DFT results

amorphous SiO2 surface with an OH density of 4.1 nm⁻², reaction [C6H4N3]* + HfCp(NMe2)3 → NMe2* + [C6H4N3]Hf(C5H5)(NMe2)2 (HfCp(NMe2)3 = (cyclopentadienyl)tris(dimethylamido)hafnium) at a full inhibitor layer of benzotriazole (bound by benzotriazole + OH* → C6H4N3* + H2O; 2.1 per nm²), less one molecule per cell,, 1.45 nm² surface unit cell; rev-vdW-DF2//r2SCAN+rVV10 (remark: not checked against measurements; an unconfirmed saddle; one patch of a glass that a learned potential made; the reference layer relaxed to a lower form; the slab has a lower form); ETS relative to the separated reactants: -0.04 eV; energy barrier with respect to the adsorbed state: 0.83 eV
amorphous Al2O3 surface with an OH density of 7.2 nm⁻², reaction [C4H7O2]* + MoCl5 → Cl* + [C4H7O2]MoCl4* at a full inhibitor layer of butanoic acid (bound by nPrCOOH + OH* → C4H7O2* + H2O; 4.5 per nm²), 1.11 nm² surface unit cell; rev-vdW-DF2//r2SCAN+rVV10 (remark: not checked against measurements; from a constrained structure, not a true saddle; one patch of a glass that a learned potential made; the constraint may raise the top; the slab has a lower form); ETS relative to the separated reactants: 0.37 eV; energy barrier with respect to the adsorbed state: 0.89 eV